Simulation summary

crystal; space group; functional; result
Ba5Al5Ge; P-6m2; r²SCAN; "interband ε2 (0.5 eV) 19; interband ε2 (0.75 eV) 18; interband ε2 (1 eV) 29; interband ε2 (1.25 eV) 26; interband ε2 (1.5 eV) 19; interband ε2 (2 eV) 20"
K3TaI2Cl6; C2/m; r2SCAN+rVV10; "mean Bader basin volume (K) 23.3 Å³; mean Bader basin volume (Ta) 10.7 Å³; mean Bader basin volume (I) 60.9 Å³; mean Bader basin volume (Cl) 31.6 Å³"
LiTl3U2Se6; C2/m; r2SCAN+rVV10; field gradient Vzz (Li) -0.02 ×10²¹ V/m²
Pd6ZnSb; P4/mmm; r²SCAN; states at the Fermi level 0.71 per eV per atom
MgMnS2; R3m; r²SCAN; "mean Bader charge (Mg) 1.68 e; mean Bader charge (Mn) 1.23 e; mean Bader charge (S) -1.45 e"
VCo; Pm-3m; r²SCAN; "unscreened plasma energy of free electrons 3.53 eV; lowest plasmon 16.42 eV; sunlight absorbed by an opaque piece 45 %; daylight through a 10 nm film 13 %; mean interband ε2 from 800 to 2500 nm 24"
Y3Pd2In4; P-6; r²SCAN; "elastic constant (C11) 136 GPa; elastic constant (C12) 46.3 GPa; elastic constant (C13) 75.2 GPa; elastic constant (C33) 90.9 GPa; elastic constant (C44) 64.1 GPa"
MgTiAu2; Fm-3m; r²SCAN; "nearest neighbours (Mg–Au) 2.81 Å; nearest neighbours (Ti–Au) 2.81 Å"
La5Al5Sn; P-6m2; r²SCAN; "electrons per atom (filled shells, La 5d) 2.3; band centre from the Fermi level (filled shells, La 5d) -1.74 eV; electrons per atom (filled shells, La 4f) 0.1; band centre from the Fermi level (filled shells, La 4f) -1.18 eV; electrons per atom (filled shells, Al 3p) 2.1; band centre from the Fermi level (filled shells, Al 3p) -2.62 eV"
TiAuSi2; Cmcm; r²SCAN; formation energy -0.32 eV per atom
FeNiIrZn; I-4m2; r²SCAN; "resistivity times mean free path along worst axis 21.8 ×10⁻¹⁶ Ω m²; spin polarisation of current 56 %"
BaYbIr2N2; P-4m2; r²SCAN; site moments (Yb) 0.43 μB
Ag2CoAlF7; P-1; HSE06; computed band gap 3.26 eV
bcc Co; -; r²SCAN; "interband ε2 (3 eV) 18; interband ε2 (5 eV) 4.0"
Ni14RhZn; Amm2; r²SCAN; "site moments (Rh) 0.55 μB; site moments (Zn) -0.04 μB"
Cu2MnPaO6; P1; r2SCAN+U; volume 11.7 Å³ per atom